{"compound": "glassy Si₂N₂O", "system": "one N2 molecule, at one cell's bottleneck, in a ring of 8 Si, 6 N and 2 O atoms, centred 1.54 Å from the nearest atom of the undisturbed glass, closest contact N to O 2.27 Å, at the transition state", "method": "r2SCAN+rVV10", "remark": "a learned potential made the glass; for the intact gas, which may also react with the glass", "harmonic vibrational frequency of the guest's highest mode with the glass atoms frozen [1/cm]": 2400, "harmonic wavenumber ν̃ of the 2nd highest guest mode in a rigid glass matrix [1/cm]": 480, "3rd highest harmonic eigenfrequency of the guest with the glass immobilised [1/cm]": 330, "4th highest harmonic vibrational wavenumber of the guest in the rigid glass [1/cm]": 260, "5th highest harmonic vibrational wavenumber of the guest in the rigid glass [1/cm]": 230}
{"compound": "gas-phase reaction SiCl3(NiPr2) → SiHCl3 + iPrN=CMe2", "method": "transition-state theory on ωB97M-V//PBE0-D3(BJ)", "remark": "not checked against measurements", "log10 of the first-order rate coefficient at the high-pressure limit, in s⁻¹, at 200 °C": -17.4, "log10 of the first-order rate coefficient at the high-pressure limit, in s⁻¹, at 300 °C": -12.1, "log10 of the first-order rate coefficient at the high-pressure limit, in s⁻¹, at 400 °C": -8.3}
{"compound": "gas-phase dissociative ionization e⁻ + MoOCl(OiPr) → MoCl(OiPr)⁺ + O + 2 e⁻", "method": "r2SCAN-D4//ωB97X-D3(BJ)", "remark": "not checked against measurements", "thermochemical threshold E_th(0 K) [eV]": 13.94}
{"compound": "F⁻-induced Ge–Si bond scission in the SiGe model cluster Ge(SiH₃)(OH)₂-SiH₃ in water", "system": "1 M etchant, 2 more waters treated explicitly, associative channel", "method": "r2SCAN-D4/SMD//B3LYP-D4", "remark": "this method missed its lab check; ωB97M-V's barriers for Ge and SiGe are far above those from measured etch rates", "ΔG‡(25 °C, largest rise from reactants or any earlier minimum) [kJ/mol]": 103.5, "base-10 logarithm of the per-bond Eyring rate in s⁻¹ at 25 °C and an etchant concentration of 1 mol L⁻¹": -5.3}